formula; space group; functional; result
Sc2Rh2O7; Fd-3m, #227; r2SCAN; "ħω_p 1.51 eV; √⟨v_F²⟩ 1.88 ×10⁵ m/s; resistivity–mean free path product (ρλ) 42.2 ×10⁻¹⁶ Ω m²; transport spin polarization -100 %"
15R-barium manganese trioxide; -; r2SCAN+U shifted to the HSE06 gap; "absorption threshold for vertical transitions at α = 1 μm⁻¹ 3.72 eV; calculated E_onset − E_g 0.17 eV; absorption threshold for vertical transitions at α = 10 μm⁻¹ 3.79 eV; 589 nm absorption coefficient due to k-conserving transitions 0.00 per μm; ideal PCE at 0.5 μm absorber thickness (direct transitions only) 0.5 %"
HfRhIrAl; I-4m2, #119; r2SCAN; maximum ρλ over the transport axes 229 ×10⁻¹⁶ Ω m²
Zr2Pd; I4/mcm, #140; r2SCAN; N(E_F) 1.03 per eV per atom
NbCrGaC; P-3m1, #164; r2SCAN; "450 nm reflectance 50 %; 550 nm reflectance 54 %; 633 nm reflectance 50 %; 650 nm reflectance 50 %"
RbKCo2Cl8; P-1, #2; HSE06; calculated band gap 2.5 eV
Sc2CoZn; P4/mmm; r2SCAN; incompressibility 88 GPa
LaAlV2O8; P-3m1, #164; r2SCAN; "number of electrons in occupied 5d states per La atom 1.0; centroid of the occupied La 5d PDOS (E_VBM = 0) -2.80 eV; number of electrons in occupied 4f states per La atom 0.2; centroid of the occupied La 4f PDOS (E_VBM = 0) -1.68 eV; number of electrons in occupied 3p states per Al atom 0.6; centroid of the occupied Al 3p PDOS (E_VBM = 0) -4.30 eV"
Sc2AuAl; P4/mmm, #123; r2SCAN; "Re ε_r at 633 nm wavelength -3.4; imaginary part of the dielectric function at 633 nm 19"
CaIrSi2; Cmcm; r2SCAN; "partial DOS of Ca 3d states at E_F per eV and Ca atom 0.24; partial DOS of Ir 5d states at E_F per eV and Ir atom 0.32; partial DOS of Si 3p states at E_F per eV and Si atom 0.27"
post-perovskite Fe2O3; Cmcm; r2SCAN+U; "m_h* along c 0.73 m_0; m*_h,b 1.1 m_0; hole mass along the a-axis 1.4 m_0"
InSe2; Cmcm; r2SCAN; "partial DOS of In 5s states at E_F per eV and In atom 0.002; partial DOS of In 5p states at E_F per eV and In atom 0.008; partial DOS of Se 4p states at E_F per eV and Se atom 0.23"